## Hf2WTiO8 in Cmmm, No. 65, neutral point defect V_Hf, supercell size: 24 atoms
LDA results
average outward relaxation of the first-neighbor shell around the defect: 0.152 angstrom
maximum host-atom displacement Δr_max: 0.249 angstrom

## Ge3Si2 in Cm, No. 8
LDA results
unit-cell parameter a: 20.33 angstrom
unit-cell parameter b: 3.917 angstrom
cell length c: 5.532 angstrom
mass density: 4.295 g/cm³
mean NN distance: 2.376 angstrom
β (conventional cell): 105.8 degrees

## Ni3Ti-type HfPd3, (0001) surface plane, 11.6 Å thick film
PBE results
remark: doubtful
N(E) within ~0.2 eV of EF: 0.222 states/eV per atom

## MgCdZnO3 in P21/m, No. 11, (100) surface plane, 16.4 Å thick film
PBEsol results
surface energy: 1.8 J m⁻²